DFT results

Task: estimate the r2SCAN meta-GGA result for BaCu2AgIn (space group I4mm).
Answer: ΔH_f -0.12 eV atom⁻¹